Computed values

- rhombohedral Al2 Co2 Cu3 in R3m: r²SCAN+rVV10 average DOS within approximately ±0.2 eV of the Fermi level 0.501 states/eV per atom, spin polarization around the Fermi energy -38.01 %, maximum site-projected spin moment 2.002 Bohr magnetons
- monoclinic C1 N2 Na2(100) surface in C2/m, 11.8 Å film: GGA-PBEsol calculated smallest direct gap 2.721 eV
- trigonal Hf3 N4 Sc2 in P-3m1: r²SCAN average DOS within approximately ±0.4 eV of the Fermi level 0.290 states/eV per atom
- Ta2PtAl3 in P63/mmc, (10-10) surface, 4.5 Å film: SOGGA (remark: doubtful: it includes the strain energy of another functional's geometry) surface energy γ 2.45 J/m^2
- rhombohedral Al3 As1 B4 N6 in R3m: r²SCAN+SOC E_f -0.81 eV atom⁻¹
- hexagonal Ag6 Ba2 La1(10-10) surface in P6/mmm, 14.4 Å film: r²SCAN+SOC calculated energy band gap 0.00 eV
- tetragonal Cl2 Cu1 O2 Sr2 in I4/mmm, I_Cl center, 1 in 10: PET-OMAD-S (machine-learned potential) substitution energy 1.48 eV
- rhombohedral ordered Ta1.5Nb1.5Pt in R32, neutral V_Nb center, 32-atom cell: HISS average DOS within approximately ±0.4 eV of the Fermi level 0.618 states/eV per atom
- Ti6Ta2Mo in P-3, (0001) surface, 11.2 Å film: HISS calculated energy band gap 0.00 eV
- stannite-type Cu2ZnSnS4, Ta_Zn center, 1 in 4: PET-OMAD-S (machine-learned potential) substitution energy 0.91 eV
- Pt2NiSi4 in R-3m, neutral Pt-on-Si antisite (9-fold site), 28-atom cell: BEEF-vdW average DOS within approximately ±0.4 eV of the Fermi level 0.376 states/eV per atom
- rhombohedral Au2 Cu1 Zn4 in R-3m, neutral V_Zn center (13-fold site), 28-atom cell: HISS average DOS within approximately ±0.4 eV of the Fermi level 0.221 states/eV per atom